Calculated properties

r²SCAN ΔSCF run on monoclinic IGZO in P2/m, monoclinic, Vac_Zn center, Ga and Zn ordered in rows, charge -2, atom: Zn with 5 O at 1.96 to 2.12 Å, 3.1 Å from the defect (remark: such values missed their lab check, which had only other elements) finished: Zn 2p binding energy shift with respect to the pristine bulk = -0.85 eV, initial-state Zn 2p binding-energy shift with respect to the pristine crystal = -0.89 eV, ΔE_B(Zn 2p) due to final-state effects (vs. the pristine host) = 0.04 eV
r²SCAN ΔSCF run on a-InGaZnO (In:Ga:Zn = 2:1:1), Zn atom (neighbours O at 1.93, 2.00 and 2.02 Å; H at 1.70 Å; nearest metal Zn at 2.72 Å; 1.7 Å from the defect) at an O vacancy holding one H (charge -1; as H on metal; the missing O was bonded to 1 In, 1 Ga and 1 Zn; nearest metals Zn at 1.9 Å, In at 2.2 Å, Ga at 2.4 Å, Ga at 3.0 Å and Ga at 3.4 Å) (remark: not checked against measurements; a learned potential made the glass; metals trap two of the electrons, and in HSE06 such forms are almost never as stable as charge +1; includes a lasting rearrangement of the glass; without the cell's charged background, about 0.2 eV higher per unit of positive charge) finished: ΔE_B(Zn 2p) with respect to the pristine-film Zn average = 0.21 eV
HSE06 ΔSCF on r²SCAN geometries run on a-InGaZnO (In:Ga:Zn = 10:1:1), Zn atom (neighbours O at 1.91, 1.93, 2.00 and 2.06 Å; nearest metal In at 2.84 Å), melt-quench model no. 3, without defects (remark: not checked against measurements; a learned potential made the glass) finished: ΔE_B(Zn 2p) with respect to the pristine-film Zn average = 0.43 eV
PBEsol ΔSCF on r²SCAN geometries run on wurtzite zinc oxide, N_O-Vac_O complex, charge +1, atom: Zn with 1 N at 1.86 Å and 2 O at 1.93 Å, 1.9 Å from the defect (remark: such values missed their lab check, which had only other elements) finished: Zn 2p binding energy shift with respect to the pristine bulk = 0.59 eV